1. potassium fluorochromate [P1]: hybrid DFT (HSE06) computed smallest direct band-gap energy Eg,dir 4.29 eV
2. AgZn₂GaTe₄ [I4̄2m]: HSE06+D3 computed smallest direct band-gap energy Eg,dir 1.87 eV, density 5.99 g cm⁻³, energy relative to the most stable decomposition products 4 meV/atom
3. LaSc₃Te₆ [P2₁/m]: hybrid DFT (HSE06) computed smallest direct band-gap energy Eg,dir 0.49 eV
4. La₇Nb₃W₄O₃₀ [P1̄]: hybrid DFT (HSE06) computed smallest direct band-gap energy Eg,dir 4.93 eV, density 7.07 g cm⁻³, energy relative to the most stable decomposition products 6 meV/atom
5. magnesium cobalt hydride [P4/nmm]: hybrid DFT (HSE06) computed smallest direct band-gap energy Eg,dir 2.59 eV
6. alpha-S [Fddd]: HSE06+D3 computed smallest direct band-gap energy Eg,dir 3.29 eV, density 2.17 g cm⁻³, energy relative to the most stable decomposition products 0 meV/atom; vs lab value: density = 2.09 g/cm³ (α, orthorhombic, 298 K)
7. Ti2SnO6 [P42/mnm]: hybrid DFT (HSE06) computed smallest direct band-gap energy Eg,dir 3.27 eV
8. SrSiTeO6 [P312]: hybrid DFT (HSE06) computed smallest direct band-gap energy Eg,dir 5.76 eV, density 4.89 g cm⁻³, energy relative to the most stable decomposition products 14 meV/atom
9. potassium chlorate(VII) [Pnma]: hybrid DFT (HSE06) computed smallest direct band-gap energy Eg,dir 8.04 eV; vs lab value: band gap = 6.0 eV (approximate value)
10. ordered AgGaTe₁.₅S₀.₅ [C2]: HSEsol computed smallest direct band-gap energy Eg,dir 1.37 eV, computed Eg^SOC 1.22 eV, density 5.87 g cm⁻³, energy relative to the most stable decomposition products 22 meV/atom
11. Ba3V4O13 [C2/c]: r2SCANh computed smallest direct band-gap energy Eg,dir 4.38 eV, density 4.07 g cm⁻³, energy relative to the most stable decomposition products 1 meV/atom
12. Ni3O(OH)4 [Pnma]: r2SCAN+U computed smallest direct band-gap energy Eg,dir 1.98 eV
13. half-Heusler NbRuSb [F4̄3m]: hybrid DFT (HSE06) computed smallest direct band-gap energy Eg,dir 2.33 eV
14. Cs2TiGe3O9 [P63/m]: hybrid DFT (HSE06) computed smallest direct band-gap energy Eg,dir 5.07 eV
15. CaAlGeH [P6₃mc]: hybrid DFT (HSE06) computed smallest direct band-gap energy Eg,dir 1.86 eV
16. Pb₂ZrS₄ [Pbam]: hybrid DFT (HSE06) computed smallest direct band-gap energy Eg,dir 1.80 eV, computed Eg^SOC 1.43 eV
17. In₂SnSe₄ [C2/m]: hybrid DFT (HSE06) computed smallest direct band-gap energy Eg,dir 0.83 eV, computed Eg^SOC 0.12 eV
18. K₆MgTe₄ [P6₃mc]: hybrid DFT (HSE06) computed smallest direct band-gap energy Eg,dir 2.73 eV
19. MgIn2F8 [C2/m]: hybrid DFT (HSE06) computed smallest direct band-gap energy Eg,dir 6.43 eV
20. ordered Mg₀.₅Cd₀.₅GeAs₂ [I4̄]: DFT (r2SCAN) computed smallest direct band-gap energy Eg,dir 0.73 eV, computed Eg^SOC 0.67 eV
21. stannite-type CZGS: hybrid DFT (HSE06) computed smallest direct band-gap energy Eg,dir 1.67 eV; vs lab value: band gap = 2.25 eV (stannite, 300 K, direct)
22. La₂Bi₄O₉ [C2]: hybrid DFT (HSE06) computed smallest direct band-gap energy Eg,dir 2.56 eV
23. scheelite strontium tungstate: hybrid DFT (HSE06) computed smallest direct band-gap energy Eg,dir 6.05 eV, computed Eg^SOC 6.01 eV
24. Mg3Se2S [Cc]: hybrid DFT (HSE06) computed smallest direct band-gap energy Eg,dir 3.81 eV